{"formula": "hexagonal ordered W1.5Mo0.5ReC3", "sg": "P-6", "xc": "Meep, on r²SCAN", "polarization extinction ratio (PER) of the wire grid at 365 nm [dB]": 58.6, "transmission of the wire grid at 365 nm [%]": 58}
{"formula": "tetragonal CoRuSi3", "sg": "P-4c2", "xc": "Meep, on r²SCAN", "polarization extinction ratio (PER) of the wire grid at 365 nm [dB]": 33.9, "transmission of the wire grid at 365 nm [%]": 64}